DFT results

## TiV2Sn (space group #40), at the lattice parameters of TiNb2Sn
DFT-LDA results
net magnetic moment: 0.3 μB per atom

## Ta2Cu3IrAl2 (space group P4mm)
MACE-MPA-0 (machine-learned potential) results
lowest optical phonon at the zone centre (negative if imaginary): 59.34 cm⁻¹

## K2LiIrCl6 (space group I4/m)
SG4 results
remark: doubtful
hole mass (harmonic mean over directions): 3.309 m_e

## MgIn2ZrN4 (space group I-42m)
hybrid DFT (HSE06) results
lowest optical phonon at the zone centre (negative if imaginary): 137.5 cm⁻¹